Simulation summary

| Crystal | Symmetry | System | Theory | Remark | Result |
|---|---|---|---|---|---|
| 4H-silicon carbide | P6_3mc | beryllium dopant on a silicon site (Be_Si), hexagonal Si site, spin moment 1 μB in charge state -1 and 0 μB in charge state -2 | HISS | such barriers missed their lab check, and real ones can be far lower | classical barrier for electron capture at charge state -1 (configuration-coordinate diagram) 0.60 eV; electron capture barrier from Marcus theory (initial charge state -1) 0.59 eV; Marcus activation energy for hole capture by the defect in charge state -2 0.14 eV |
| Ca/1H-MoSe2 monolayer with one upper-face Se monovacancy (one Ca atom, no substrate) | - | at the top of the penetration barrier | r2SCAN+rVV10 | - | atom height above the monolayer mid-plane -1.14 angstrom; net Bader charge of Ca 1.29 e; Hirshfeld magnetic moment of Ca 0.00 μB; total spin moment M_tot 0 μB; d_min(Ca–Se) 2.51 angstrom; d_min(Ca–Mo) 2.75 angstrom |